Calculated properties

crystal & case & theory & remark & result \\
\hline
gaseous Rh(cod) & name: (1,5-cyclooctadiene)rhodium & binary-encounter-Bethe (BEB) theory on Hartree-Fock orbitals with an ωB97M-V threshold & not checked against measurements; Hartree-Fock's electronic state may differ from DFT's & total electron-impact ionization cross section at 8 eV 0.348 Å²; total electron-impact ionization cross section at 10 eV 1.07 Å²; total electron-impact ionization cross section at 12 eV 2.47 Å²; total electron-impact ionization cross section at 15 eV 5.31 Å²; total electron-impact ionization cross section at 20 eV 10.7 Å²; total electron-impact ionization cross section at 30 eV 18.5 Å² \\
polar o-phase (Pca21) HfO2 (010) film with 3 layers of metal ions and vacuum on both sides & polar axis along c, clean surfaces & r2SCAN+rVV10 & not checked against measurements; it may have no barrier to the lower form; only metastable & polar displacement in the film's middle as a share of the bulk's (along the bulk's direction) 81 %; polar displacement of the cations relative to the anions in the film's middle (in-plane magnitude) 0.236 Å; polar displacement of the cations relative to the anions in the film's middle (out-of-plane magnitude) 0.002 Å \\
SiH3SiH2SiH2* → SiH3SiH2* + SiH2* on the Sc/Si-terminated ScSi(010) surface (lattice parameters c < a < b) & - & harmonic transition-state theory on RPBE//rev-vdW-DF2 & the program warned about an electronic state & log10 of the forward rate constant in s⁻¹ (200 °C) 4.2; log10 of the forward rate constant in s⁻¹ (300 °C) 5.7; log10 of the forward rate constant in s⁻¹ (400 °C) 6.8; log10 of the backward rate constant in s⁻¹ (300 °C, per site at unit coverages) 2.9 \\
non-crystalline Al2O3 with 7.2 surface OH groups per square nanometer & octylphosphonic acid adsorbed, 2.22 nm² surface unit cell & transition-state theory on ωB97M-V//r2SCAN+rVV10 & not checked against measurements; includes a surface proton's move; one patch of a glass that a learned potential made; the slab has a lower form & Arrhenius activation energy of molecular desorption (250 °C) 2.82 eV; log10 of the rate constant of molecular desorption in s⁻¹ (150 °C) -10.9; log10 of the rate constant of molecular desorption in s⁻¹ (250 °C) -4.5; log10 of the rate constant of molecular desorption in s⁻¹ (350 °C) -0.1; log10 of the rate constant of molecular desorption in s⁻¹ (450 °C) 3.0 \\